First-principles data

r²SCAN+rVV10//rev-vdW-DF2 run on loss of one H atom from adsorbed SiH₂ to the Ru(101̄5) surface, leaving SiH* and H* (remark: not checked against measurements) finished: energy of reaction with all species adsorbed separately = -1.08 eV